With r2SCAN+SOC, we obtain for the (010) surface of La2AlSi (Amm2) (6.7 Å film) a surface energy of 1.19 J/m².

Calculations on the (11-20) surface of ScPbIO6 (P312) (10.7 Å film) with DFT (PBEsol) yield an electron affinity of 5.20 eV.

With HISS, we obtain for the (100) face of Cd2SnGeAs4 (No. 121) (film thickness 14.7 Å) (remark: doubtful: it includes the strain energy of another functional's geometry) a surface energy of 0.74 J/m².

With hybrid DFT (HSE06), we obtain for a Ga_Si center (site 2 of 10) in GeSi10C (No. 156) (on 1 of 40 sublattice sites) a theoretical gap between filled and empty levels of 0.000 eV.